First-principles data

* HfZrO4 [P-1], Cu on Zr's site, an ordered alloy: DD-RSH-CAM nearest-neighbour Cu–O distance, charge state +3 1.99 Å, Cu displacement from the ideal lattice site, charge state +3 0.31 Å, nearest-neighbour Cu–O distance, charge state +1 1.91 Å, Cu displacement from the ideal lattice site, charge state +1 0.60 Å, nearest-neighbour Cu–O distance, charge state -2 1.91 Å, Cu displacement from the ideal lattice site, charge state -2 0.64 Å